| formula | space group | system | functional | remark | result |
|---|---|---|---|---|---|
| Si3N4 on polar Al0.25Ga0.75N surfaces | - | N dangling bond (backed by two Si) (charge +1; 3.4 Å into the amorphous Si3N4 from the interface at the N face (000-1) of Al0.25Ga0.75N; nearest its centre are N at 0.0 Å, N at 1.5 Å and Si at 1.8 Å) in a stack | PBEsol on HSE06 geometries | atoms' shifts narrowly missed their lab check; one small model of the interface; the defect has rebonded away from its first site | initial-state N 1s binding energy shift due to the defect, for a single atom 2.7 Å from the defect centre 0.05 eV; initial-state Si 2p binding energy shift due to the defect, for a single atom 2.8 Å from the defect centre 0.38 eV; initial-state N 1s binding energy shift due to the defect, for a single atom 2.8 Å from the defect centre 0.86 eV; initial-state N 1s binding energy shift due to the defect, for a single atom 2.9 Å from the defect centre 0.53 eV; defect-induced chemical shift of the nitrogen 1s binding energy (initial state, one atom, lower-valued of 2 environments at 3.1 Å from the defect centre) -0.07 eV; defect-induced initial-state N 1s binding-energy shift for one atom 3.1 Å from the defect center (higher-valued of 2 site types at that distance) 0.29 eV |
| HBr/C54-TiSi2(131) (Si/Ti-terminated, axis convention a < b < c) | - | - | RPBE//rev-vdW-DF2 | the same calculation in rev-vdW-DF2 missed its lab check on binding energies; some starts fell apart, so it may be short-lived | ΔG of adsorption at 200 °C and a pressure of 10 Pa, harmonic adsorbate model 0.78 eV; ΔG of adsorption at 300 °C and a pressure of 10 Pa, harmonic adsorbate model 0.99 eV; ΔG of adsorption at 400 °C and a pressure of 10 Pa, harmonic adsorbate model 1.19 eV |
| reaction Cu(hfac)(cod)* → Cu(cyclo[CCH2CH2CHCHCH2CH2CH])(hfac)* + H* on Al-terminated θ-CuAl2(001) precovered with 21.9 Cu per nm² | - | 1.83 nm² cell, cod: 1,5-cyclooctadiene, hfac: hexafluoroacetylacetonate | harmonic transition-state theory on r²SCAN+rVV10//rev-vdW-DF2 | the same calculation in rev-vdW-DF2 missed its lab check on clean surfaces' barriers; the surface itself rearranges; counts from the reactant's rearranged layer; the layer is metastable; may be too fast, as any rise to the separated fragments isn't counted | log10 of the reactive sticking probability at 300 °C 0.0 |
| trigonal Nb2N | P-31m | interstitial palladium | DFT (r2SCAN) | - | q_Bader(Pd) -0.95 e; Pd magnetic moment 0 μB; trace of the relaxation volume tensor 15.7 Å^3; minimum Pd-Nb distance 2.44 Å; minimum Pd-N distance 2.62 Å |
| reaction Zr(CH3)(Cp)* → Zr(Cp)* + CH3* on Al-terminated D023-ZrAl3(110) | - | - | harmonic transition-state theory on RPBE//rev-vdW-DF2 | - | log10(kf/s⁻¹) at 200 °C 9.5; log10(kf/s⁻¹) at 300 °C 10.2; log10(kf/s⁻¹) at 400 °C 10.7; log10 kb (s⁻¹ per site, unit coverages) at 300 °C 6.2 |
| (2×2)-O/Ru(0001) (0.25 ML, hcp hollow) | - | O atom (bonded to C, and to Ru of the surface; accepting an H bond from O) of intact adsorbed 2,2,6,6-tetramethyl-3,5-heptanedione (enol), surface coverage 0.57 nm⁻² | RPBE ΔSCF on r²SCAN+rVV10 geometries | not checked against measurements | core-level O 1s binding-energy shift (relative to O bonded to C in gaseous Hthd, after adding the adsorbate-free surface's work function) -0.65 eV |
| a-SiO2 with an areal fluorine density of 4.1×10¹⁴ cm⁻² | - | etch step (*O)2SiF2 + Cl2(g) → (*O)SiClF2 + *OCl (Cl2 breaking the Si-O back bond), starting geometry around one Si atom: Si-F bonds of 1.56 and 1.58 Å, Si-O bonds of 1.60 and 1.61 Å, in a cell of 1.45 nm² | r²SCAN+rVV10 | one patch of a glass that a learned potential made; one site of one small amorphous model; the surface is metastable, as it has a lower form | silicon-chlorine distance in the transition-state geometry, for the bond that forms 3.22 Å; oxygen-chlorine distance in the transition-state geometry, for the bond that forms 1.99 Å; r‡(Cl-Cl), bond cleaved in the reaction 2.20 Å; Si-O separation at the saddle point (bond broken in the reaction) 2.65 Å; lower bound on the imaginary frequency of the transition state 77 1/cm |
| reaction Si2H6* → 2 SiH3* on Si-terminated CoSi2(111) precovered with 0.7 iPr-dad per nm² | - | 1.49 nm² cell, iPr-dad: 1,4-diisopropyl-1,4-diazabutadiene | harmonic transition-state theory on RPBE//rev-vdW-DF2 | the reactant is unbound in this method, so this means little | log10(kf/s⁻¹) at 200 °C 1.1; log10(kf/s⁻¹) at 300 °C 2.9; log10(kf/s⁻¹) at 400 °C 4.2 |